Calculated properties

Crystal	Case	Method	Hole mass (harmonic mean over directions) [m_e]
3R-WS$_2$	2D slab, 1 layer thick	PBE+D3(BJ)	0.416